Simulation summary

r2SCAN+rVV10 predicts that NiPdGeSi (010) (P2_1/m) (thickness t = 6.9 Å) has an E_vac − E_F of 4.72 eV.
DFT (PBE) gives a (110) film of NiFe (about 9 Å thick ({100} on the underlying cubic axes), with Mn for the outermost Fe) an E_vac − E_F of 4.38 eV.
DFT-LDA predicts that the Cd_Ga defect (site 3 of 6) in a sheet of Ga6SeS5 (1 in every 18 substituted) (remark: doubtful) has an E_vac − E_F of 6.03 eV.
DFT (PBEsol) predicts that PtGe4 (101) (P4/nbm) (thickness t = 5.7 Å) has an E_vac − E_F of 4.56 eV.
DFT (PBEsol) gives WP (11-20) (P-6m2) (thickness t = 8.0 Å) an E_vac − E_F of 4.74 eV.
r2SCAN meta-GGA predicts that dhcp Al (10-10) (P6_3/mmc) (thickness t = 7.4 Å) has an E_vac − E_F of 4.13 eV. In experiments on Al (Fm-3m), the work function is 4.28 eV (clean metal electrode).
rVV10 gives a sheet of 1T-TiSSe (P3m1) (5 layers) an E_vac − E_F of 5.58 eV.
DFT (PBE) predicts that the (10-10) surface of Hf2NbN3 (P-3m1) (8.3 Å film) has an E_vac − E_F of 3.99 eV.
rev-vdW-DF2 predicts that an isolated sheet of VHf2S3Te3 (Cm) (2 monolayers) (remark: doubtful) has an E_vac − E_F of 5.27 eV.
DFT (PBE) gives a (110) film of Nb (about 12 Å thick, with Ag for the outermost Nb) an E_vac − E_F of 4.05 eV.
WC gives a (111) film of Rb2SbCl6 (about 12 Å thick, with K for the outermost Rb) an E_vac − E_F of 5.26 eV.
DFT (PBEsol) predicts that an isolated sheet of GeMoO3 has an E_vac − E_F of 4.83 eV.